Calculated properties

[r2SCAN on HSE06 geometries] monoclinic hafnium dioxide (space group P21/c), complex formed by a Ti dopant on a Hf site and interstitial N, charge +2, spin 1/2, about C1 symmetry, nucleus: Hf with 7 O at 2.03 to 2.29 Å and 1 N at 2.93 Å, 2.93 Å from the atom with the most spin (remark: the isotropic part lacks core polarization): isotropic hyperfine coupling constant of ¹⁷⁷Hf = 21.0 MHz, axial part (A∥ − A_iso)/2 of the ¹⁷⁷Hf hyperfine tensor = 1.42 MHz